DFT results

formula & space group & system & functional & γ$_{surf}$ [J/m2] \\
\hline
cesium silver chloride Cs$_{2}$AgCl$_{7}$ & No. 139 & (010)-oriented surface, 7.6 Å film & PBEsol & 0.10 \\